Simulation summary

Calculations on Rb2LiAlF6 in Fm-3m (start: r²SCAN) with G0W0 from r2SCAN yield a minimum over k of E<sub>c</sub>(k) − E<sub>v</sub>(k) in r2SCAN-based G0W0 of 12.60 eV and a lowest direct bandgap relative to the fundamental bandgap (one-shot GW from r2SCAN) of 0.00 eV.